Calculations on a Ga atom (bonded to 4 O; 3.55 Å from the defect) at interstitial H (charge -1; as a hydroxyl; nearest metals Zn at 2.3 Å, Zn at 2.6 Å, Zn at 2.6 Å, In at 2.7 Å and Zn at 2.9 Å) in a-InGaZnO4 (cooling rate 3 K/ps) with HSE06 on r2SCAN geometries (remark: such values missed their lab check; a learned potential made the glass; metals trap two of the electrons, and in HSE06 such forms are almost never as stable as charge +1; includes a lasting rearrangement of the glass) yield a quadrupole coupling C_Q of ⁷¹Ga of 18.4 MHz.
Calculations on a Ga atom (bonded to 5 O; 3.67 Å from the defect) at an O vacancy (charge 0; the missing O was bonded to 1 In and 2 Ga; nearest metals Ga at 1.3 Å, Ga at 1.7 Å, In at 2.5 Å, Ga at 3.1 Å and Ga at 3.4 Å) in a-In–Ga–Zn–O with cation ratio In:Ga:Zn = 1:4:1 with LAK on r2SCAN geometries (remark: such values missed their lab check; a learned potential made the glass) yield a quadrupole coupling C_Q of ⁷¹Ga of -17.6 MHz.
With LAK on r2SCAN geometries, we obtain for a Ga atom (bonded to 5 O; 2.74 Å from the defect) at interstitial H (charge -1; as a hydroxyl; nearest metals Zn at 2.3 Å, In at 2.6 Å, Ga at 2.7 Å, In at 2.8 Å and Ga at 2.8 Å) in a-In–Ga–Zn–O with cation ratio In:Ga:Zn = 1:1:4 (remark: such values missed their lab check; a learned potential made the glass; it may ionize in a larger cell; metals trap two of the electrons, and in HSE06 such forms are almost never as stable as charge +1) a quadrupole coupling C_Q of ⁷¹Ga of 21.5 MHz.
With HSE06 on r2SCAN geometries, we obtain for a Ga atom (bonded to 4 O; 3.57 Å from the defect) at an O vacancy (charge +2; the missing O was bonded to 2 In and 1 Ga; nearest metals Ga at 2.5 Å, In at 2.5 Å, In at 2.6 Å, Ga at 2.7 Å and In at 3.4 Å) in amorphous In-Ga oxide (In:Ga = 1:1) (remark: such values missed their lab check; a learned potential made the glass) a quadrupole coupling C_Q of ⁷¹Ga of 28.0 MHz.